Simulation summary

crystal, symmetry, case, method, result
ScGa3C3, P-6m2, -, LDA, calculated electronic band gap 0.00 eV
PtSb₂, "Pa3̄, cubic", with the lattice vectors of AuSb₂, PW91, DOS within ~0.4 eV of EF 0.304 states/eV per atom